According to WC, the (010) surface of PdIn2 [Fddd] (4.9 Å film) (remark: doubtful: it includes the strain energy of another functional's geometry) has a surface energy of 1.0 J/m^2. At the PBEsol level, Pd5NiGeSi2(010) surface [No. 38] (11.3 Å thick) shows a surface energy of 1.7 J/m^2. According to rev-vdW-DF2, ordered Sn0.5Ge0.5O2(110) surface [No. 109] (9.2 Å thick) (remark: doubtful: it includes the strain energy of another functional's geometry) has a surface energy of 1.2 J/m^2. According to BEEF-vdW, Ba5Ag(110) surface [No. 123] (11.7 Å thick) (remark: doubtful: it includes the strain energy of another functional's geometry) has a surface energy of 0.3 J/m^2. At the r2SCAN level, LaScNi2Sn2(10-10) surface [No. 164] (3.8 Å thick) shows a surface energy of 1.6 J/m^2. According to PBEsol, CeSiO4(110) surface [No. 141] (4.9 Å thick) has a surface energy of 0.9 J/m^2. According to rev-vdW-DF2, the (110) surface of TiMnRuAl [F-43m] (8.4 Å film) (remark: doubtful: it includes the strain energy of another functional's geometry) has a surface energy of 2.4 J/m^2. According to HSE06, pyrite PdN2(001) surface [No. 205] (7.3 Å thick) (remark: doubtful: it includes the strain energy of another functional's geometry) has a surface energy of -1.6 J/m^2.